Crystal & Symmetry & Case & Functional & Remark & Result \\
\hline
monazite-type BiPO4 & P21/c & Fe on Bi's site, in the growth that favours it most & r²SCAN with HSE06 band edges & - & defect formation energy ΔH_D,q (q = +1, E_F = E_V) 0.76 eV; defect formation energy ΔH_D,q (q = 0, E_F = E_V) 1.45 eV \\
Ba3(VO)2(PO4)4 & P-1 & Si_V center, chemical potentials set by the host's decomposition products & r²SCAN with HSE06 band edges & - & defect formation energy ΔH_D,q (q = +2, E_F = E_V) 1.37 eV; defect formation energy ΔH_D,q (q = +1, E_F = E_V) 1.03 eV; defect formation energy ΔH_D,q (q = 0, E_F = E_V) 2.00 eV; defect formation energy ΔH_D,q (q = -1, E_F = E_V) 4.30 eV \\
ZnTi(BO3)2 & P2_1/c & Nb_Ti center, in the growth regime where the defect forms most readily & r²SCAN with HSE06 band edges & further charges may be stable & defect formation energy ΔH_D,q (q = +1, E_F = E_V) -3.04 eV; defect formation energy ΔH_D,q (q = 0, E_F = E_V) 0.47 eV; defect formation energy ΔH_D,q (q = -1, E_F = E_V) 5.82 eV \\
Bi2OS2 & P4/nmm & S_O center, in the growth regime where the defect forms most readily & r²SCAN+rVV10 with HSE06 band edges & further charges may be stable & defect formation energy ΔH_D,q (q = 0, E_F = E_V) 1.42 eV \\
Li7NbO6 & R3 & W_Nb center, in the growth regime where the defect forms most readily & r²SCAN with HSE06 band edges & The perfect crystal gains by a distortion that a defect or a carrier set off in another calculation, so it is probably unstable at 0 K, and these numbers are for the undistorted form & defect formation energy ΔH_D,q (q = +1, E_F = E_V) -3.23 eV; defect formation energy ΔH_D,q (q = 0, E_F = E_V) 0.81 eV; defect formation energy ΔH_D,q (q = -1, E_F = E_V) 5.68 eV \\
BaGa2Ge2O8 & P2_1/c & La_Ba center, in the growth regime where the defect forms most readily & r²SCAN with HSE06 band edges & further charges may be stable & defect formation energy ΔH_D,q (q = +1, E_F = E_V) -2.81 eV \\
wurtzite GaN & P63mc & interstitial Fe, in the growth that favours it most & r²SCAN with HSE06 band edges & - & defect formation energy ΔH_D,q (q = +3, E_F = E_V) 1.23 eV \\
scandium aluminate perovskite & - & Sc_Al center, in the growth regime where the defect forms most readily & r²SCAN with HSE06 band edges & - & defect formation energy ΔH_D,q (q = 0, E_F = E_V) 1.14 eV \\
V2O3(SeO3)2 & P21/c & Si on V's site, site 4e at 0.04 0.17 0.43, in the growth that favours it most & r²SCAN+rVV10 with HSE06 band edges & further charges may be stable & defect formation energy ΔH_D,q (q = 0, E_F = E_V) 2.93 eV; defect formation energy ΔH_D,q (q = -1, E_F = E_V) 4.19 eV \\
AgBi3O2(PO4)2 & P1 & Sn_Bi center, lattice site 1a (0.18 0.59 0.07), host decomposition products as atomic reservoirs & r²SCAN with HSE06 band edges & - & defect formation energy ΔH_D,q (q = +1, E_F = E_V) 0.81 eV \\
MgCd3S4 & P-43m & Cd_i center, in the growth regime where the defect forms most readily & r²SCAN+rVV10 with HSE06 band edges & further charges may be stable & defect formation energy ΔH_D,q (q = +2, E_F = E_V) -2.06 eV; defect formation energy ΔH_D,q (q = +1, E_F = E_V) 0.47 eV \\
Sc2TeO6 & P42/mnm & Cl on O's site, site 4f at 0.29 0.29 0, in the growth that favours it most & r²SCAN with HSE06 band edges & further charges may be stable & defect formation energy ΔH_D,q (q = +1, E_F = E_V) 0.71 eV \\